DFT results

* a-SiO2 (4.1 OH/nm²), reaction Mo(CO)6 → Mo(CO)5* + CO at a full inhibitor layer of 2,2,6,6-tetramethyl-3,5-heptanedione (enol) (bound by Hthd + OH* → C11H19O2* + H2O; 1.4 per nm²), 1.45 nm² cell, gas at 10 Pa: transition-state theory on HSE06-D3(BJ)//r2SCAN+rVV10 (remark: not checked against measurements; an unconfirmed saddle; one patch of a glass that a learned potential made; the reference layer relaxed to a lower form; the separated products may be too high; the slab has a lower form; with estimated vibrations) log10 of the site-normalised net rate (s⁻¹) at 150 °C, parallel reactions not considered -16.3, log10 of the site-normalised net rate (s⁻¹) at 250 °C, parallel reactions not considered -13.2, log10 of the site-normalised net rate (s⁻¹) at 350 °C, parallel reactions not considered -11.2
* a-Al2O3 (7.2 OH/nm²), reaction Ru(tmm)(CO)3 → Ru(tmm)(CO)2* + CO (Ru(tmm)(CO)3 = tricarbonyl(trimethylenemethane)ruthenium) at a full inhibitor layer of acetylacetone (enol) (bound by Hacac + OH* → C5H7O2* + H2O; 3.6 per nm²), less one molecule per cell,, 1.11 nm² cell, gas at 10 Pa: transition-state theory on r2SCAN+rVV10 (remark: not checked against measurements; an unconfirmed saddle; one patch of a glass that a learned potential made; the slab has a lower form; with estimated vibrations) log10 of the site-normalised net rate (s⁻¹) at 150 °C, parallel reactions not considered -21.2, log10 of the site-normalised net rate (s⁻¹) at 250 °C, parallel reactions not considered -17.2, log10 of the site-normalised net rate (s⁻¹) at 350 °C, parallel reactions not considered -14.5
* bare Ru(0001), reaction [C6H15O3Si]* + Ru(PhEt)(Et-chd) → [C6H15O3Si]Ru(PhEt)* + Et-chd (Ru(PhEt)(Et-chd) = (1-ethyl-1,4-cyclohexadiene)(ethylbenzene)ruthenium) at a full inhibitor layer of trimethoxy(propyl)silane (bound by Si(nPr)(OMe)3 → SiC6H15O3* + ½ H2; 1.9 per nm²), 1.57 nm² cell, gas at 10 Pa: transition-state theory on rev-vdW-DF2//r2SCAN+rVV10 (remark: not checked against measurements; a spectator ligand has slipped on or left its metal; from a constrained structure, not a true saddle; the products lie above the transition state; with estimated vibrations) log10 of the site-normalised net rate (s⁻¹) at 150 °C, parallel reactions not considered -25.2, log10 of the site-normalised net rate (s⁻¹) at 250 °C, parallel reactions not considered -20.3, log10 of the site-normalised net rate (s⁻¹) at 350 °C, parallel reactions not considered -17.0
* clean W(110), reaction Ru(tmm)(CO)3 → Ru(tmm)(CO)3* (between the inhibitors; Ru(tmm)(CO)3 = tricarbonyl(trimethylenemethane)ruthenium) at a full inhibitor layer of ethanol (bound by EtOH → C2H5O* + ½ H2; 6.7 per nm²), less one molecule per cell,, 1.48 nm² cell, gas at 10 Pa: transition-state theory on r2SCAN+rVV10 (remark: not checked against measurements; a structure isn't fully relaxed; from a constrained structure, not a true saddle; the inhibitors move aside, over an unknown barrier; the reference layer relaxed to a lower form; the top may be a constrained point on the way into the layer; with estimated vibrations) log10 of the site-normalised net rate (s⁻¹) at 150 °C, parallel reactions not considered -10.4, log10 of the site-normalised net rate (s⁻¹) at 250 °C, parallel reactions not considered -9.0, log10 of the site-normalised net rate (s⁻¹) at 350 °C, parallel reactions not considered -8.0
* clean Cu(111), reaction RuO4 → RuO4* (between the inhibitors) at a full inhibitor layer of butylamine (bound by BuNH2 → C4H10N* + ½ H2; 6.1 per nm²), 1.48 nm² cell, gas at 10 Pa: transition-state theory on optB88-vdW//r2SCAN+rVV10 (remark: not checked against measurements; from a constrained structure, not a true saddle; the adsorbed precursor is ionized, so this holds only at about one per cell; the top may be a constrained point on the way into the layer; with estimated vibrations) log10 of the site-normalised net rate (s⁻¹) at 150 °C, parallel reactions not considered -11.1, log10 of the site-normalised net rate (s⁻¹) at 250 °C, parallel reactions not considered -8.9, log10 of the site-normalised net rate (s⁻¹) at 350 °C, parallel reactions not considered -7.3
* amorphous Si3N4 film surface with NH2 and NH site densities of 4.3 and 4.3 nm⁻², respectively, reaction [C4H11O3Si]* + Ru(tmm)(CO)3 → [C4H11O3Si]Ru(tmm)(CO)2* + CO (Ru(tmm)(CO)3 = tricarbonyl(trimethylenemethane)ruthenium) at a full inhibitor layer of butyltrihydroxysilane (bound by Si(nBu)(OH)3 + NH2* → SiC4H11O3* + NH3; 3.4 per nm²), 1.16 nm² cell, gas at 10 Pa: transition-state theory on ωB97M-V//r2SCAN+rVV10 (remark: not checked against measurements; its edge-sharing tetrahedra may be unusually reactive; one patch of a glass that a learned potential made; the slab has a lower form; with estimated vibrations) log10 of the site-normalised net rate (s⁻¹) at 150 °C, parallel reactions not considered -17.7, log10 of the site-normalised net rate (s⁻¹) at 250 °C, parallel reactions not considered -14.4, log10 of the site-normalised net rate (s⁻¹) at 350 °C, parallel reactions not considered -12.1
* a-HfO2 (6.7 OH/nm²), reaction HfCl4 → HfCl3* + Cl* at a full inhibitor layer of 2,2,6,6-tetramethyl-3,5-heptanedione (enol) (bound by Hthd + OH* → C11H19O2* + H2O; 1.7 per nm²), 1.19 nm² cell, gas at 10 Pa: transition-state theory on optB88-vdW//r2SCAN+rVV10 (remark: not checked against measurements; from a constrained structure, not a true saddle; in the adsorbed product the ligand only bridges to the surface; one patch of a glass that a learned potential made; the product can fall back, so it assumes a further step that takes 1 s; the top may be a constrained point on the way into the layer; with estimated vibrations) log10 of the site-normalised net rate (s⁻¹) at 150 °C, parallel reactions not considered -11.5, log10 of the site-normalised net rate (s⁻¹) at 250 °C, parallel reactions not considered -9.5, log10 of the site-normalised net rate (s⁻¹) at 350 °C, parallel reactions not considered -8.1
* bare Mo(110), reaction SiH3(NiPr2) → C6H16NSi* + H* (by C-H scission; SiH3(NiPr2) = (diisopropylamino)silane), 1.12 nm² cell, gas at 10 Pa: transition-state theory on r2SCAN+rVV10 (remark: this method missed its lab check on sticking probabilities; assumes that the H is carried off; with estimated vibrations) log10 of the site-normalised net rate (s⁻¹) at 150 °C, parallel reactions not considered 4.2, log10 of the site-normalised net rate (s⁻¹) at 250 °C, parallel reactions not considered 4.3, log10 of the site-normalised net rate (s⁻¹) at 350 °C, parallel reactions not considered 4.3, log10 of the site-normalised net rate (s⁻¹) at 450 °C, parallel reactions not considered 4.2
* bare Co(0001), reaction Hf(NMe2)4 → Hf(NMe2)3* + NMe2* (Hf(NMe2)4 = tetrakis(dimethylamido)hafnium) at a full inhibitor layer of acetic acid (bound by AcOH → C2H3O2* + ½ H2; 6.8 per nm²), less one molecule per cell,, 1.47 nm² cell, gas at 10 Pa: transition-state theory on rev-vdW-DF2//r2SCAN+rVV10 (remark: not checked against measurements; from a constrained structure, not a true saddle; the product can fall back, so it assumes a further step that takes 1 s; the top may be a constrained point on the way into the layer; with estimated vibrations) log10 of the site-normalised net rate (s⁻¹) at 150 °C, parallel reactions not considered -11.7, log10 of the site-normalised net rate (s⁻¹) at 250 °C, parallel reactions not considered -13.0, log10 of the site-normalised net rate (s⁻¹) at 350 °C, parallel reactions not considered -13.9
* hydroxylated m-ZrO2(-111) with 4.5 × 10¹⁴ bridging OH/cm², reaction Mo(CO)6 → Mo(CO)5* + CO, 1.33 nm² cell, gas at 10 Pa: transition-state theory on ωB97M-V//r2SCAN+rVV10 (remark: r2SCAN+rVV10 missed its lab check on sticking probabilities) log10 of the site-normalised net rate (s⁻¹) at 150 °C, parallel reactions not considered -5.8, log10 of the site-normalised net rate (s⁻¹) at 250 °C, parallel reactions not considered -4.8, log10 of the site-normalised net rate (s⁻¹) at 350 °C, parallel reactions not considered -4.1, log10 of the site-normalised net rate (s⁻¹) at 450 °C, parallel reactions not considered -3.5
* clean TiN(100), reaction SiMe3(NEt2) → SiMe3* + NEt2* (SiMe3(NEt2) = (diethylamino)trimethylsilane), 1.16 nm² cell, gas at 10 Pa: transition-state theory on rev-vdW-DF2//r2SCAN+rVV10 (remark: this method missed its lab check on sticking probabilities; the product can fall back, so it assumes a further step that takes 1 s; with estimated vibrations) log10 of the site-normalised net rate (s⁻¹) at 150 °C, parallel reactions not considered -14.0, log10 of the site-normalised net rate (s⁻¹) at 250 °C, parallel reactions not considered -14.1, log10 of the site-normalised net rate (s⁻¹) at 350 °C, parallel reactions not considered -14.2, log10 of the site-normalised net rate (s⁻¹) at 450 °C, parallel reactions not considered -14.2
* Si0.5Ge0.5(100), with OH on each dimer's Si and H on its Ge, on alternate sides of the row, reaction O-H* + SiMe3(NMe2) → O-SiMe3* + HNMe2 (SiMe3(NMe2) = (dimethylamino)trimethylsilane), 1.22 nm² cell, gas at 10 Pa: transition-state theory on HSE06-D3(BJ)//r2SCAN+rVV10 (remark: r2SCAN+rVV10 missed its lab check on sticking probabilities; one random arrangement of the alloy) log10 of the site-normalised net rate (s⁻¹) at 150 °C, parallel reactions not considered 0.6, log10 of the site-normalised net rate (s⁻¹) at 250 °C, parallel reactions not considered 0.0, log10 of the site-normalised net rate (s⁻¹) at 350 °C, parallel reactions not considered -0.3, log10 of the site-normalised net rate (s⁻¹) at 450 °C, parallel reactions not considered -0.6
* a-TiO2 (4.1 OH/nm²), reaction OH* + AcOH → OAc* + H2O (AcOH = acetic acid), 1.46 nm² cell, gas at 10 Pa: transition-state theory on rev-vdW-DF2//r2SCAN+rVV10 (remark: this method missed its lab check on sticking probabilities; one patch of a glass that a learned potential made) log10 of the site-normalised net rate (s⁻¹) at 150 °C, parallel reactions not considered 4.5, log10 of the site-normalised net rate (s⁻¹) at 250 °C, parallel reactions not considered 4.5, log10 of the site-normalised net rate (s⁻¹) at 350 °C, parallel reactions not considered 4.4, log10 of the site-normalised net rate (s⁻¹) at 450 °C, parallel reactions not considered 4.4
* Si(100)-2×1:Cl, with a single Cl on every dimer atom, reaction Cl* + B2H6 → H* + B2H5Cl, 1.18 nm² cell, gas at 10 Pa: transition-state theory on r2SCAN+rVV10 (remark: this method missed its lab check on sticking probabilities) log10 of the site-normalised net rate (s⁻¹) at 150 °C, parallel reactions not considered -18.8, log10 of the site-normalised net rate (s⁻¹) at 250 °C, parallel reactions not considered -15.0, log10 of the site-normalised net rate (s⁻¹) at 350 °C, parallel reactions not considered -12.3, log10 of the site-normalised net rate (s⁻¹) at 450 °C, parallel reactions not considered -10.4